Computed values

Compound; System; Functional; Remark; log10 kf(200 °C) in s⁻¹; log10 kf(300 °C) in s⁻¹; log10 kf(400 °C) in s⁻¹; log10 of the reactive sticking probability at 300 °C, assuming no blocking by the layer
reaction Ru(chd)(CO)3* → Ru(CO)3* + chd* on Ru(0001) precovered with 1.3 chd per nm²; 1.59 nm² cell, chd: 1,3-cyclohexadiene; harmonic transition-state theory on RPBE//rev-vdW-DF2; "the search may have missed a lower arrangement of the layer; may be too fast, as any rise to the separated fragments isn't counted"; -1.0; 1.7; 3.7; -11.8